Crystal	Symmetry	Case	Theory	Remark	Result
Al2B3N6Sc	Cm, #8	neutral B-site vacancy (site 2 of 3), calculated in a cell of 36 atoms	DFT-HSE06	doubtful	theoretical largest eigenvalue gap in the neighborhood of the Fermi level 2.174 eV
FeNi(001) slab	I41/amd, #141	12.4 Å thick	HSE12s	doubtful	work function Φ 4.12 eV
Li3Ba2TaN4	C2/c	-	DFT (LDA)	doubtful: it includes the strain energy of another functional's geometry	heat of formation -1.34 eV atom⁻¹
Au4Ni(101) slab	I4/m, #87	10.0 Å thick	DFT-r2SCAN	-	work function Φ 5.04 eV
Cu2CdSiS4	Pmn21	Se substituting for Cu, 1 in 8	MACE-MPA-0 (machine-learned potential)	-	substitutional energy 1.80 eV
S5Sc6	C2/m, #12	-	DFT-HSE06	-	D(E) averaged from about 0.4 eV below to about 0.4 eV above E_F 0.402 states/eV per atom
Ca5O6Sr(010) slab	C2/m, #12	5.1 Å thick	r2SCAN+D3(BJ)-ATM	-	theoretical minimum direct energy gap 1.738 eV
scandium iodide	R-3, #148	freestanding sheet, 4 ML	MACE-MPA-0+D3(BJ) (machine-learned potential)	-	energy of cleavage 0.25 J m⁻²
Ba2CuO8P2	C2/m, #12	-	HISS	not the ground state	theoretical energy gap 4.74 eV
CFSr	C2/m, #12	-	DFT-PBEsol	-	Debye temperature from elastic constants 249.7 K
SrMgZn	-	(001) film, about 8 Å thick (on the ordered crystal's own axes)	DFT-PBEsol	-	unit-cell edge length a 4.526 Å; nearest-neighbor distance averaged over all atoms 3.019 Å; vertical distance between the top and bottom atoms 5.472 Å
ordered Sn0.5Ge3.5C(100) slab	I-4m2, #119	5.6 Å thick	DFT (LDA)	doubtful: the cells may differ in a second way, such as a distortion that only some of them made, so their differences needn't come from the stated change	D(E) averaged from about 0.2 eV below to about 0.2 eV above E_F 0.361 states/eV per atom
Ag4Se5Sn2(10-11) slab	R-3m, #166	3.6 Å thick	DFT-r2SCAN	-	surface formation energy 0.28 J m⁻²
GaTi3(111) slab	Pm-3m, #221	6.9 Å thick	DFT-r2SCAN	-	work function Φ 4.19 eV
InPd12Sb3	P4/mmm, #123	-	r2SCAN+SOC	-	D(E) averaged from about 0.4 eV below to about 0.4 eV above E_F 0.439 states/eV per atom
ordered Ba0.25Sr0.75S	P4/mmm, #123	-	DFT-HSE06	-	theoretical minimum direct energy gap 3.289 eV; direction-averaged hole mass m_h (harmonic mean) 0.543 m_0
Ag8Pd	I4/mmm, #139	-	optB86b-vdW	doubtful: it includes the strain energy of another functional's geometry	heat of formation -0.03 eV atom⁻¹
Mo7Cr	R-3m	-	DFT-r2SCAN	-	unit-cell edge length a 8.812 Å; unit-cell parameter c 10.82 Å
Ge3Ni5Pd	Amm2, #38	-	DFT-PBEsol	-	D(E) averaged from about 0.4 eV below to about 0.4 eV above E_F 0.473 states/eV per atom; ΔH_mix relative to Pd2Ge (P-62m) and Ni2Ge (P-62m) 39.61 meV/atom
ordered Mg0.625Zn0.375	C2/m, #12	Ga substituting for Zn (next to 8 Mg and 4 Zn), 1 in every 12 substituted	DFT-PBEsol	-	D(E) averaged from about 0.4 eV below to about 0.4 eV above E_F 0.327 states/eV per atom
LiMnSb	P4/nmm, #129	neutral Mn antisite on the Sb site, 24-atom supercell, elemental reference states	DFT-PBEsol	doubtful	defect formation energy 4.15 eV
InGaB4As6	Cm	-	PET-OMat-S (machine-learned potential)	-	V/N 17.5 A^3/atom
C40 tungsten disilicide	-	-	r2SCAN+SOC	-	theoretical highest occupied to lowest unoccupied eigenvalue gap 0.107 eV
AgAuCaGeS2Se2	C2, #5	-	DFT-r2SCAN	-	V/N 24.9 A^3/atom